Within PBE, HAlO2 in Pnma, No. 62 (cell parameters taken from HGaO2) is found to have an electron effective mass of 0.37 mₑ.